cubic LiZrRhPb (F-43m, #216) by LDA => conduction-band effective mass 2.72 mₑ
cubic Na2LiCoH6 (Fm-3m, #225), (110) facet, 9.9 Å slab by SOGGA (remark: doubtful: it includes the strain energy of another functional's geometry) => γ_surf 0.6 J/m2
orthorhombic PtS2 (Pbca, #61), 2D sheet, 1 layer thick by HSE06 => E_vac − E_CBM 3.3 eV
AuAg4In (C2/m) by PBEsol => Debye temperature (elastic) 202.3 K
tetragonal YPd7Si2 (I4/mmm, #139), neutral oxygen interstitial, supercell of 30 atoms by r2SCAN => largest atomic shift in the host crystal 0.340 Å
TiPt2Se3Te3 (P3m1), neutral Ti-on-Te antisite (site 3 of 3), 36-atom cell, from the pure elements by r²SCAN+D3(BJ) => E_form 0.1 eV
rhombohedral InAl4P3Sb2 (R3m, #160), (11-20) facet, 4.1 Å slab by r2SCAN => γ_surf 0.5 J/m2
rhombohedral Fe5Pt (R-3m, #166), (11-20) facet, 3.9 Å slab by r2SCAN (remark: not the ground state) => ⟨dNN⟩ 2.404 Å, film thickness measured between the outermost atomic centers 2.131 Å, shortest nearest-neighbor distance 2.369 Å